Crystal, Space group, Case, Functional, Result
AuPdTe4, P2/m, -, r2SCAN+rVV10, bulk modulus 40 GPa
Cs2GaAlSe4, C2, -, r2SCAN+rVV10, nearest neighbours (Al–Se) 2.40 Å; nearest neighbours (Ga–Se) 2.41 Å; nearest neighbours (Cs–Se) 3.74 Å
C16H15BrN2OS2, P-1, -, r2SCAN+rVV10, volume 10.5 Å³ per atom
Cr3FeLi4O8, C2/m, -, r2SCAN+U, field gradient Vzz (Fe) 1.19 ×10²¹ V/m²; field gradient's asymmetry (Fe) 0.42
Sc6As2Se3S, C2/m, -, DFT-r2SCAN, formation energy -1.83 eV per atom
O8OsRaSr2, P2/m, 189Os Mössbauer effect, DFT-r2SCAN, isomer shift against a source of ¹⁸⁹Ir (Os) -2.64 mm/s
Ag2AuBi, P4/mmm, -, DFT-r2SCAN, interband ε2 (3 eV) 9.0; interband ε2 (5 eV) 5.8
NiVZn, I4mm, -, DFT-r2SCAN, states at the Fermi level per eV per atom of its element (V 3d) 1.30; states at the Fermi level per eV per atom of its element (Ni 3d) 0.63; states at the Fermi level per eV per atom of its element (Zn 3d) 0.020